Computed values

Crystal & Space group & System & Theory & Remark & Work function [eV] \\
\hline
HfAu4Ga & Cmmm & (100) facet, 7.3 Å film & HSE06 & - & 4.8 \\
Mg2AuAg & Fm-3m & (110) facet, 18.5 Å film & r2SCAN & - & 4.1 \\
LaPd2GeSb & P4/nmm & (110) surface, 4.5 Å film & PBEsol & - & 4.2 \\
LaAg4Al2 & - & (100) film, about 10 Å thick (on the ordered crystal's own axes), with Cu for the outermost Ag & HSE06 & - & 3.7 \\
AuIn & Cmcm & (001) facet, 8.5 Å film & PBEsol & - & 4.5 \\
NbW & Cmmm & (010) facet, 11.3 Å film & r²SCAN+rVV10 & - & 4.8 \\
Ti2NiAs & P2_1/m & (100) facet, 9.3 Å film & r2SCAN & - & 4.1 \\
Ti5ZnGa2 & I4/mmm & (100) facet, 7.9 Å film & LDA & - & 3.7 \\
Hf2RuAu6 & C2/m & (001) facet, 12.4 Å film & r²SCAN+SOC & - & 4.7 \\
LuCoH3 & Cmcm & (100) facet, 5.3 Å film & HSE06 & doubtful & 2.6 \\
Mg2LaPd & Cmcm & (010) facet, 10.4 Å film & HSE06 & - & 2.8 \\
SrPdAs & P6_3/mmc & (11-20) facet, 4.2 Å film & PBEsol & - & 3.8 \\
HfPt7 & I4/mmm & (100) facet, 7.9 Å film & PBEsol & - & 5.2 \\
RbK2SnSb3 & Cm & (010) facet, 10.8 Å film & HISS+SOC & - & 3.2 \\
SrAu3Sn2 & C2/m & (001) facet, 13.2 Å film & HSE06 & - & 3.5 \\
W3CrB4 & Imm2 & (100) surface, 6.1 Å film & HSE06 & - & 4.5 \\
BaSrPtSi & R3m & (11-20) surface, 8.5 Å film & r2SCAN & - & 2.5 \\
PdAuSn6Sb2 & - & (100) thin film, about 12 Å thick (on the ordered crystal's own axes), with Bi for the outermost Sn & BEEF-vdW & - & 4.3 \\
CaRhSn2 & Cmcm & (001) facet, 14.9 Å film & LDA & - & 4.0 \\
Zr2Co2Al & P4/mbm & (100) facet, 10.3 Å film & r2SCAN & - & 3.5 \\
Sc4HfNi5 & P4/mmm & (110) facet, 8.8 Å film & PBEsol & - & 3.6 \\
Ta4AuSiC2 & P-6m2 & (11-20) surface, 7.9 Å film & r²SCAN+D3(BJ) & - & 4.2 \\
CaScHf2N4 & Imma & (110) facet, 9.1 Å film & LDA & - & 2.3 \\
Mg8Ag2In & Imm2 & (010) facet, 21.3 Å film & r2SCAN & - & 3.8 \\
MgScZr2 & P4mm & (110) facet, 4.5 Å film & HSE06 & - & 3.5 \\
ZrGa2Al3 & - & (001) thin film, about 12 Å thick (on the ordered crystal's own axes), with Ge for the outermost Al & HISS & - & 4.2 \\
TiWN & I4_1md & (110) facet, 4.5 Å film & r2SCAN & - & 3.7 \\
CaY2Te3 & - & (010) thin film, about 9 Å thick & PBEsol & - & 2.8 \\
Ta2NbRu & Fm-3m & (110) facet, 6.8 Å film & PBEsol & - & 4.6 \\
Pt3Pd7 & C2/m & (100) facet, 20.6 Å film & HSEsol & - & 5.2 \\
PtBiSb & P2_13 & (001) facet, 13.2 Å film & r²SCAN+SOC & - & 4.5 \\
La4RhPd & P4/mcc & (101) facet, 4.7 Å film & WC & - & 1.9 \\